DFT results

K2Se5S4 (P1) / r2SCAN+rVV10 / conduction-band effective mass 6° off the bc-plane normal 0.82 m_e / effective electron mass at 6° to the [011] direction 1.9 m_e / effective electron mass at 19° to the [01−1] direction 3.8 m_e